{"compound": "Pd2La2Mg", "space_group": "P4/mbm", "system": "V_La (q = 0), 30-site supercell", "method": "r²SCAN", "mean outward relaxation of the nearest neighbours around the defect [Å]": -0.028, "largest atomic shift in the host crystal [Å]": 0.160}
{"compound": "Zn2Zr3Sc2", "space_group": "R3m", "system": "V_Zn (q = 0) (next to 4 Sc, 3 Zn and 4 Zr), 28-site supercell", "method": "r²SCAN", "mean outward relaxation of the nearest neighbours around the defect [Å]": -0.045, "largest atomic shift in the host crystal [Å]": 0.123}
{"compound": "SnCuAg2Se4", "space_group": "I-42m", "system": "Se_Sn (q = 0), 32-site supercell", "method": "r²SCAN", "mean outward relaxation of the nearest neighbours around the defect [Å]": 0.004, "largest atomic shift in the host crystal [Å]": 0.071}
{"compound": "Sn2CuSeS3", "space_group": "R-3m", "system": "Sn_S (q = 0), 28-site supercell", "method": "r²SCAN", "remark": "doubtful: a label or description may not fit the structure that was computed", "mean outward relaxation of the nearest neighbours around the defect [Å]": 0.430}
{"compound": "AlGa6Sb7", "space_group": "P1", "system": "V_Ga (q = 0) (site 4 of 6), 28-site supercell", "method": "r²SCAN", "mean outward relaxation of the nearest neighbours around the defect [Å]": -0.248, "largest atomic shift in the host crystal [Å]": 0.295}
{"compound": "Cd4Sn5GeO16", "space_group": "P-1", "system": "neutral O vacancy (site 2 of 8), 52-atom cell", "method": "HSE06", "mean outward relaxation of the nearest neighbours around the defect [Å]": -0.124, "largest atomic shift in the host crystal [Å]": 0.164}
{"compound": "Y2CrMnO6", "space_group": "P21/c", "system": "neutral Y vacancy, 40-atom cell", "method": "r²SCAN", "remark": "not the ground state", "mean outward relaxation of the nearest neighbours around the defect [Å]": 0.171, "largest atomic shift in the host crystal [Å]": 0.262}
{"compound": "Sc2VRh5B2", "space_group": "P4/mbm", "system": "neutral Rh-on-V antisite, 40-atom cell", "method": "r²SCAN", "mean outward relaxation of the nearest neighbours around the defect [Å]": 0.043, "largest atomic shift in the host crystal [Å]": 0.090}
{"compound": "Ge6Si5C", "space_group": "Pm", "system": "Si_Ge (q = 0) (site 5 of 6), 72-site supercell", "method": "r²SCAN", "mean outward relaxation of the nearest neighbours around the defect [Å]": -0.035, "largest atomic shift in the host crystal [Å]": 0.037}
{"compound": "Mn2Cu2Ca3Sb4", "space_group": "P-3m1", "system": "V_Sb (q = 0) (3-fold site), 33-site supercell", "method": "PBEsol", "mean outward relaxation of the nearest neighbours around the defect [Å]": -0.104, "largest atomic shift in the host crystal [Å]": 0.104}
{"compound": "Ga2MnS2Se2", "space_group": "P1", "system": "V_Se (q = 0) (site 1 of 2), 35-site supercell", "method": "HSE06", "mean outward relaxation of the nearest neighbours around the defect [Å]": -0.151, "largest atomic shift in the host crystal [Å]": 0.649}
{"compound": "Sc5Ir4Ga", "space_group": "P4/mmm", "system": "neutral Sc-on-Ir antisite (site 1 of 2), 40-atom cell", "method": "PBEsol", "mean outward relaxation of the nearest neighbours around the defect [Å]": 0.094, "largest atomic shift in the host crystal [Å]": 0.102}